Crystal & Space group & Case & Method & Remark & Result \\
\hline
Al4 Ru5 W1(110) slab & P4/mmm & 8.4 Å film & PBEsol & - & work function 4.86 eV \\
Fe4Al3Si & P4/mmm & (110) surface, 4.0 Å film & HSE06 & doubtful & work function 4.53 eV \\
Hg3 Mg1 Se4 & P$\bar{4}$3m & I$_{Se}$, 1 in 16 & LDA & doubtful: it includes the strain energy of another functional's geometry & substitution energy 0.05 eV \\
Nb1 Rh1 & P2$_{1}$/m & - & r2SCAN & - & shortest distance between two atoms 2.612 Å \\
Ag1 Bi1 In1 & F$\bar{4}$3m & Va$_{Ag}^{0}$, 24-atom cell & r2SCAN & - & mean outward shift of the defect site's first shell of neighbours -0.138 Å; largest shift of a host atom 0.278 Å \\
Gd2B3C2 & Cmmm & (010) surface, 6.8 Å film & r2SCAN & doubtful: it includes the strain energy of another functional's geometry & surface energy 3.27 J/m2 \\
Bi1 In1 N2 Sc4 & P$\bar{6}$m2 & Va$_{Sc}^{0}$ (site 1 of 2), 32-atom cell & r2SCAN & - & density of states within about 0.4 eV of the Fermi level 0.452 states/eV per atom \\
Cl1 I1 Pd1 Se1 & P$\bar{1}$ & two-dimensional (2D) nanosheet, 1 layer & HSEsol & - & ionization potential 6.49 eV \\
C4 Hf2 N4 Ti1 Zr5 & C2/m & - & PBEsol & - & bulk modulus 255 GPa \\
Pt1 Se2 & Pnma & - & r2SCAN & doubtful: it includes the strain energy of another functional's geometry & formation energy -0.34 eV/atom \\
Mg2 Sc1 Zn9 & C2/m & B$_{i}^{0}$, 36-atom cell, from the pure elements & PET-OMat-S (machine-learned potential) & - & formation energy 2.12 eV \\
As1 Au1 Sr1(110) slab & I4$_{1}$md & 4.6 Å film & HSE06 & doubtful: it includes the strain energy of another functional's geometry & surface energy 0.62 J/m2 \\
F6 Ti1 Y1(001) slab & Fm$\bar{3}$m & 4.1 Å film & PBEsol+DMFT & - & largest lasting moment of a d shell in the paramagnet 0.988 μB; largest instantaneous moment of a d shell 1.233 μB \\
NaNpCO5 & Pmn21 & (100) surface, 4.9 Å film & PBEsol & - & electron affinity 3.09 eV \\
N1 Ta1 W1 & P4/nmm & Sb$_{Ta}$, 1 in 8 & r2SCAN & - & density of states within about 0.4 eV of the Fermi level 0.248 states/eV per atom \\
FePdPt3 & Cm & - & r2SCAN & - & mean distance from Pt to its 12 nearest neighbours 2.755 Å; mean distance from Pd to its 12 nearest neighbours 2.756 Å \\
Pd1 Pt5 V4 & P4/mmm & - & MACE-MPA-0 (machine-learned potential) & - & elastic constant C44 105.4 GPa; Poisson's ratio (Hill average) 0.308 \\
Al2 Ga1 N3 & - & thin (010)-oriented layer, about 14 Å thick ({110} on the underlying cubic axes), with In for the outermost Al & PBEsol & - & calculated band gap 1.47 eV \\
Hf1 S4 Sn1 & C2/c & two-dimensional (2D) nanosheet, 2 layers & WC & - & calculated band gap 0.90 eV \\
Ni1 Pt3 Rh1 W1(110) slab & Cmcm & 8.1 Å film & HSE06 & - & calculated band gap 0.00 eV \\
ZrCuGa & Pnma & (100) surface, 12.9 Å film & HSE06 & - & calculated band gap 0.00 eV \\
B2 O6 Pb1 Ra1 & R$\bar{3}$ & - & PBEsol & doubtful & calculated widest gap near the Fermi level 2.330 eV \\
Ag2 Pt3(110) slab & I4/mmm & 3.9 Å film & PBEsol & - & work function 5.34 eV \\
Cs1 S1 Se2 V1(100) slab & P$\bar{1}$ & 10.9 Å film & PBEsol & - & magnetic moment 0.10 μB/atom \\